Calculated properties

When the point defect Si_As in Ba2As in Pnma (1 out of 8) is calculated with OFR2 (remark: doubtful: it includes the strain energy of another functional's geometry), the substitutional energy is 1.60 eV.
We ran AM05 on In substituting for Al in Sr2PdZnAl6 in R-3 (1 in 24) (remark: doubtful: it includes the strain energy of another functional's geometry) and found that its substitutional energy is 0.22 eV.